Computed values

According to HSE06, Li2BeH(NH2)3 (P1) has a net magnetic moment of 0.0 μB/atom.